crystal & symmetry & method & result \\
\hline
Ni₅Sn₇ & I4mm, tetragonal & r2SCAN & interband ε2 (3 eV) 18; interband ε2 (5 eV) 9.1 \\
TaCoNiZn & F4̄3m, cubic & r2SCAN & interband ε2 (3 eV) 18; interband ε2 (5 eV) 9.8 \\
V₃RhN & Pm3̄m, cubic & r2SCAN & interband ε2 (0.5 eV) 57; interband ε2 (0.75 eV) 57; interband ε2 (1 eV) 54; interband ε2 (1.25 eV) 41; interband ε2 (1.5 eV) 36; interband ε2 (2 eV) 27 \\
Sr₂Pt₅Si₃ & Ibam, orthorhombic & r2SCAN & interband ε2 (3 eV) 9.1; interband ε2 (5 eV) 5.3 \\
Mg2CuZn & Cmcm & r2SCAN & interband ε2 (3 eV) 6.4; interband ε2 (5 eV) 2.4 \\
Sr₃Pd₄Sb₄ & Pmmm, orthorhombic & r2SCAN+rVV10 & interband ε2 (3 eV) 8.9; interband ε2 (5 eV) 6.3 \\
Mg6Ir2Zn & P42/mnm & r2SCAN & interband ε2 (0.5 eV) 81; interband ε2 (0.75 eV) 80; interband ε2 (1 eV) 49; interband ε2 (1.25 eV) 29; interband ε2 (1.5 eV) 23; interband ε2 (2 eV) 15 \\
YPt₂In₂ & P4/nmm, tetragonal & r2SCAN & interband ε2 (0.5 eV) 61; interband ε2 (0.75 eV) 54; interband ε2 (1 eV) 35; interband ε2 (1.25 eV) 30; interband ε2 (1.5 eV) 26; interband ε2 (2 eV) 12 \\